DFT results

| Formula | Symmetry | Functional | E_f [eV atom⁻¹] |
|---|---|---|---|
| HgNSe3 | C2/m | PBE+D3(BJ) | 0.4 |
| Hf2PbBaO6 | Amm2 | PBEsol | -3.1 |
| GaInPSb | Pmm2 | PBEsol | -0.1 |
| GaSc6N7 | Immm | PBEsol | -1.8 |